Calculated properties

DFT (PBEsol) gives H diffusion along the Σ5 (210)[001] symmetric tilt grain boundary in fcc Al (remark: the same calculation in r2SCAN missed its lab check) an Em of interstitial H along [001] of 0.26 eV and an Em of interstitial H along [1-20] of 0.26 eV.